Simulation summary

crystal; case; method; mean bond length from Y to ammonia [Å]; mean bond length from Y to water [Å]; number of hydrogen bonds donated to the outer waters; number of hydrogen bonds accepted from the outer waters
aqueous [Y(NH3)(H2O)7]³⁺; square antiprismatic, singlet; B3LYP-D4/C-PCM with 12 explicit outer waters; 2.485; 2.426; 13; 4